DFT results

The reaction H* + H* → H2(g) (recombinative desorption) at the two atoms of one dimer (Ge-H and Ge-H) on otherwise chlorine-terminated Si(001) 2x1 surface (A = 2.36 nm² per surface cell) was studied in ωB97M-V//r²SCAN+rVV10 (remark: not checked against measurements), where its reaction energy (to the separated products) equals 1.70 eV, its reaction energy (to the adsorbed products, before desorption) equals 1.53 eV and its desorption energy of the gaseous product equals 0.17 eV.
The reaction O-H* + Ru(EtCp)(NC4H4) → O-Ru(EtCp)* + pyrrole (Ru(EtCp)(NC4H4) = (ethylcyclopentadienyl)(pyrrolyl)ruthenium) at a full inhibitor layer of (dimethylamino)trimethylsilane (bound by SiMe3(NMe2) + H* → SiC3H9* + C2H7N; 0.7 per nm²) on methylated a-SiO₂ slab modeling SiOCH, bearing 2.8 Si-CH₃ groups and 1.4 OH groups per nm² (A = 1.45 nm² per cell) was studied in r²SCAN+rVV10 (remark: not checked against measurements; one patch of a glass that a learned potential made; the slab may have a lower form), where its reaction energy (from the separated reactants to the adsorbed products) equals 0.46 eV and its reaction energy (from the separated reactants to the separated products) equals 1.48 eV.